Simulation summary

compound & space group & method & remark & net magnetic moment μ [Bohr magnetons per atom] \\
\hline
UCu4Si2 & #58 & r²SCAN & - & 0.00 \\
ScTi3N4 & Pm-3m & r2SCAN+rVV10 & - & 0.00 \\
ordered Sr0.5Ca0.5TiO3 & #63 & r²SCAN & - & 0.00 \\
SbTe2 & #11 & r2SCAN+D4 & - & 0.00 \\
trirutile Bi2MgO6 & - & r2SCAN+rVV10 & - & 0.00 \\
TaMoTe4 & Pmn21 & r2SCAN+D4 & - & 0.00 \\
Pd8Al & #139 & r²SCAN & - & 0.00 \\
Sc2CdN & P63/mmc & r²SCAN & - & 0.00 \\
Ba8CrNb7O28 & #8 & r²SCAN & the magnetic order is undecided & 0.02 \\
Cs2SiP2 & #72 & r²SCAN & - & 0.00 \\
ZnAl10O16 & #160 & r²SCAN & - & 0.00 \\
Sr2Zr7O16 & #148 & HSEsol & - & 0.00 \\
AuGeTe & #198 & r2SCAN+rVV10 & - & 0.00 \\
YTaB4 & #191 & r²SCAN & - & 0.00 \\
Dy3Rh2In3 & P-62m & r²SCAN & 4f moments left out & 0.00 \\
Sm10Sb3Te3 & #189 & r2SCAN+rVV10 & 4f moments left out & 0.00 \\